At the HSE06 level, a neutral native Pt interstitial in BaPt<sub>2</sub>Al<sub>2</sub> (P4/nmm) (30-site supercell, all Δμ = 0 relative to the elemental phases) (remark: doubtful: it includes the strain energy of another functional's geometry) shows a formation enthalpy of 0.04 eV.